Calculated properties

tetragonal MgZnO2 [P4/mmm] (+3% uniaxial strain along [110]) was studied in PET-MAD-S 1.6 (machine-learned potential), where its cell volume per atom equals 10 Å3/atom. Within DFT-LDA, cubic Ba2RuZnO6 [Fm-3m] (+2% uniaxial strain along [111]) (remark: not the ground state) is found to have an average DOS within approximately ±0.2 eV of the Fermi level of 0.596 states/eV per atom, a DOS spin polarization near EF of 65.69 % and a max. atomic spin moment ms of 1.070 Bohr magnetons. Within optB88-vdW, Y2Rh3Ge [R-3m] is found to have a formation energy of -0.9 eV per atom. Within r²SCAN, tetragonal ScZrTi2Sb2 [I4mm] is found to have an average DOS within approximately ±0.2 eV of the Fermi level of 0.772 states/eV per atom. tetragonal Hf2Sn [I4/mmm] was studied in DFT-LDA, where its average DOS within approximately ±0.2 eV of the Fermi level equals 0.508 states/eV per atom and its average vF equals 3.263 10⁵ m/s. Cu3Au-type PtNi3 (-2% biaxial strain in the (110) plane) was studied in WC, where its average DOS within approximately ±0.2 eV of the Fermi level equals 1.639 states/eV per atom, its average vF equals 2.498 10⁵ m/s, its DOS spin polarization near EF equals -58.00 % and its max. atomic spin moment ms equals 0.678 Bohr magnetons. Within r²SCAN, monoclinic La2Zn2AlGa [Cm] is found to have an average distance between Al and its 3 nearest neighbours of 2.660 Å and an average distance between Ga and its 3 nearest neighbours of 2.670 Å. Experimentally, SiC (moissanite, P63mc) at ambient pressure has a density of 3.22 g/cm³ (single crystal). Within r²SCAN, SiC [Imm2] (at 16 GPa) is found to have a lattice parameter a of 3.003 Å, a lattice parameter b of 5.533 Å, a cell length c of 5.052 Å, a theoretical density of 3.173 g/cm^3, an avg. NN distance rNN of 1.712 Å and a minimum distance from Si to its nearest neighbors of 1.836 Å. cubic Mg6GeO8 [Fm-3m] (-1.5% biaxial strain in the (001) plane) was studied in rigid-ion Morse (force field), where its E_strained − E_unstrained equals 3.955 meV atom⁻¹ and its average in-plane stress (tensile positive) equals -4.308 GPa. Within HISS, tetragonal V2Tl [I4/mmm] is found to have a bulk modulus B0 of 157 GPa. Within AM05, monoclinic Mg3HgS3Se [Cm] is found to have a directional harmonic mean hole mass ⟨1/mh*⟩⁻¹ of 0.625 m₀. Within GGA-PBEsol, orthorhombic MoPAs [Cmc21] (-2.25% biaxial strain in the (001) plane) is found to have a lowest optical phonon frequency at Γ (imaginary shown as negative) of 146.4 cm⁻¹. NiCN2 [R-3m] (-3% biaxial strain in the (0001) plane) was studied in HSE (remark: doubtful: two programs disagree under PBEsol), where its calculated bandgap equals 3.0 eV. Within LAK, rhombohedral LaYGeSe [R3m] (remark: doubtful: it includes the strain energy of another functional's geometry) is found to have a formation energy of -1.5 eV per atom. Within rMS-RPBEl, rhombohedral Ga5N4Sb [R3m] (remark: doubtful) is found to have an average DOS within approximately ±0.2 eV of the Fermi level of 0.128 states/eV per atom. orthorhombic HfRu2TiO8 [Cmm2] was studied in DFT-LDA, where its cell volume per atom equals 11 Å3/atom.